First-principles data

## manganese diboride (space group P6/mmm, hexagonal)
GGA-PBE results
remark: not the ground state
magnetic moment: 0.58 μB/atom
lab value: saturation moment per atom = 0.19 μB (per Mn atom, corrected for Mn3B4 impurity)

## GeSi5C5Sn (space group R3, rhombohedral)
PET-OMAD-S (machine-learned potential) results
elastic constant C44: 100.6 GPa
Poisson's ratio (Hill average): 0.221
Vickers hardness (empirical estimate): 17.29 GPa
longitudinal speed of sound in a polycrystal: 8.619 km/s
transverse speed of sound in a polycrystal: 5.159 km/s
elastic Debye temperature: 730.3 K